First-principles data

Calculations on Pt4SiGe3 in #6 with PET-OMat-S (machine-learned potential) yield a ΔHf of -0.51 eV per atom.

Calculations on germanium replacing gallium (Ge_Ga) (site 3 of 5) in InGa5P6 in #156 (1 in 15) with PET-OMat-S (machine-learned potential) yield a substitution energy of 1.10 eV.